[RPBE//rev-vdW-DF2] loss of one H atom from adsorbed CH3CH2CH2CH2 to the surface, forming CH3CH2CH2CH* and H*, on Si-terminated NbSi2(10-12) (remark: the barrier may be too low, as DFT didn't follow the whole path): activation barrier relative to the adsorbed reactant = 0.94 eV
[HSE] zinc-blende SiGe [F-43m], interstitial Ge, an ordered alloy, net spin 0 μB at charge +2 and 1 μB at charge +1 (remark: one charge is never the lowest (negative U)): charge-state transition level (+1/+2) referenced to the VBM = 0.81 eV, charge-state transition level (+1/+2) under the CBM = 0.28 eV
[r²SCAN-D4//ωB97X-D3(BJ)] gaseous SO2Cl2, name: sulfuryl chloride (remark: not checked against measurements): IP_vert = 11.73 eV, adiabatic ionization energy (AIE) = 11.50 eV, vertical EA = 0.95 eV, anion VDE = 4.24 eV
[HSE06 (partly with r²SCAN force constants) + T-matrix and Boltzmann transport] ZB indium monophosphide, H replacing P, charge state 0, off-center H resembling a vacancy-interstitial pair, defect density 1e20 cm⁻³ (remark: the same calculation in r2SCAN missed its lab check): average phonon-defect relaxation rate 1/τ at 0.5 THz, mass mismatch only = 0.0030 ns⁻¹, average phonon-defect relaxation rate 1/τ at 1 THz, mass mismatch only = 0.055 ns⁻¹, average phonon-defect relaxation rate 1/τ at 1.5 THz, mass mismatch only = 0.38 ns⁻¹, average phonon-defect relaxation rate 1/τ at 2 THz, mass mismatch only = 2.1 ns⁻¹, average phonon-defect relaxation rate 1/τ at 3 THz, mass mismatch only = 2.4 ns⁻¹
[r²SCAN on r²SCAN+rVV10 geometries] beta-Si3N4 (0001) (clean surface), surface N atom (bonded to 2 Si, and to Si of the adsorbate; 0.1 Å below the adsorbate-free surface's top heavy atom) beside the adsorbed product of the step SiMe3(NMe2) → SiMe3* + NMe2*, adsorbed at an areal density of 0.67/nm² (remark: the surface is metastable, as it has a lower form; the product may have lower forms): ground-state Bader charge of N = -2.29 e, final-state Bader charge of N, including the core-hole charge = -1.72 e
[PBEsol ΔSCF on r²SCAN+rVV10 geometries] (101)-oriented α-cristobalite SiO2 with surface concentrations of 2.4 × 10¹⁴ OSi(CH3)3/cm² and 2.4 × 10¹⁴ OH/cm², O atom (in OH; bonded to H, and to Si of the surface; donating an H bond to O) of reacted H2O2 (split into CH4O (with CH3 from the slab, with no bond to the surface) and OH (on Si)), adsorbed at an areal density of 0.61/nm² (remark: its lab check passed, but had no case like this; one of several forms of this termination; other products may be lower): oxygen 1s ionisation energy referred to the adsorbate-free surface's vacuum level after calibration against a single measured line = 536.21 eV, binding energy offset of the oxygen 1s photoemission peak from the substrate's own peak = -1.01 eV
[B3LYP-D4/C-PCM] transition state in the aqueous oxidation of the Ge-Si bond of GeH3-SiH3 (a cluster model of SiGe) by peracetic acid, 3 further explicit waters, etchant at 1 mol/L, one-step oxidation; at this point: Ge-O forms, Si-O forms, Ge-Si breaks, O-O breaks and H transfer: Ge(central)–Si(leaving) bond length = 2.490 Å, imaginary frequency (absolute value) = 504 cm⁻¹, length of the forming Ge–O bond = 2.653 Å, angle θ between the incipient bond and the bond to the leaving group (LG) = 42 degrees
[PBEsol ΔSCF on r²SCAN geometries] zinc-blende GaAs [F-43m], Ru on Ga's site, charge +1, atom: As with 1 Ru at 2.37 Å and 3 Ga at 2.50 Å, 2.4 Å from the defect (remark: such values missed their lab check; one k-point can split like atoms by about 0.3 eV): change in arsenic 3d binding energy from its perfect-crystal value = 0.26 eV